{"compound": "HfMo3CN3", "space_group": "P4mm", "system": "with the lattice vectors of Ti3HfCN3", "method": "r2SCAN+SOC", "calculated band gap Eg [eV]": 0.00}
{"compound": "InGa2Al2P5", "space_group": "I-4m2", "system": "on the lattice of InGa2Al2As5", "method": "HSE06", "calculated band gap Eg [eV]": 1.85}
{"compound": "ordered AlP0.25As0.75", "space_group": "Pmm2", "system": "-3% [001] uniaxial strain", "method": "GW (G0W0 from r2SCAN)", "calculated band gap Eg [eV]": 2.00}
{"compound": "RhPt2Zn3", "space_group": "P4/mmm", "method": "r2SCAN+rVV10", "calculated band gap Eg [eV]": 0.00}
{"compound": "AuGeAs2", "space_group": "C2/m", "method": "HISS+SOC", "calculated band gap Eg [eV]": 0.00}
{"compound": "Ta4Ti3HfGe4", "space_group": "I4mm", "method": "r2SCAN", "calculated band gap Eg [eV]": 0.00}
{"compound": "Zn2Cd2Mg2Te5Se", "space_group": "Pm", "method": "PBEsol", "calculated band gap Eg [eV]": 1.04}
{"compound": "V2Cu3Ir3", "space_group": "P-6m2", "system": "on the lattice of V2Ru3Ir3", "method": "AM05", "calculated band gap Eg [eV]": 0.00}
{"compound": "rhombohedral WS2", "system": "ε = +1% along [11-20], all other strain components zero", "method": "HSE06+D3(BJ)", "calculated band gap Eg [eV]": 1.52, "experiment": "unstrained WS2 (3R, R3m): optical gap = 2.07 eV"}
{"compound": "ordered Sr1.5Ca0.5Cu", "space_group": "P4/mmm", "method": "r2SCAN", "calculated band gap Eg [eV]": 0.00}
{"compound": "ZnO", "method": "M06-2X", "calculated band gap Eg [eV]": 6.04, "experiment": "band gap = 3.37 eV (wurtzite)"}
{"compound": "Ca2TlIO6", "space_group": "R3", "method": "r2SCAN+D3(BJ)", "calculated band gap Eg [eV]": 2.96}
{"compound": "In3Cu3SiSe8", "space_group": "P-4", "method": "GW (G0W0 from r2SCAN)", "calculated band gap Eg [eV]": 0.93}
{"compound": "ordered Si0.5Ge0.5", "space_group": "Pmma", "system": "(010) biaxial strain, ε = +1.5%", "method": "r2SCAN", "calculated band gap Eg [eV]": 0.38, "experiment": "Si0.5Ge0.5 (alloy, amorphous): optical gap = 1.45 eV (film, hydrogenated a-Si,Ge:H, about 50 at.% Ge, glow discharge, Tauc plot)"}
{"compound": "Zn2MgTe3", "space_group": "P3m1", "method": "M06", "calculated band gap Eg [eV]": 2.69}
{"compound": "Hf5Se", "space_group": "C2/m", "system": "with the lattice vectors of Hf5Te", "method": "GAM", "calculated band gap Eg [eV]": 0.00}
{"compound": "CdRbP", "space_group": "P-6m2", "system": "with the lattice vectors of CsCdP", "method": "HSE06", "calculated band gap Eg [eV]": 0.61}
{"compound": "KTiF2Cl2", "space_group": "P4/mmm", "method": "HSE06", "calculated band gap Eg [eV]": 0.00}
{"compound": "VZr2HfN4", "space_group": "P3m1", "method": "PBEsol", "calculated band gap Eg [eV]": 0.00}
{"compound": "TaCsO3", "space_group": "Pm-3m", "method": "revTPSS", "calculated band gap Eg [eV]": 1.87}
{"compound": "ferroelectric NaNO2", "method": "GAM", "calculated band gap Eg [eV]": 2.56, "experiment": "optical gap = 3.14 eV (single crystal, 298 K, approximate, optical absorption edge)"}
{"compound": "TlCdCsF4", "space_group": "I4mm", "method": "WC", "calculated band gap Eg [eV]": 3.80}
{"compound": "TiGeTe4", "space_group": "P21212", "method": "HSE06", "calculated band gap Eg [eV]": 0.00}
{"compound": "Ga2CuSc", "space_group": "R-3m", "method": "MS-PBEl", "calculated band gap Eg [eV]": 0.00}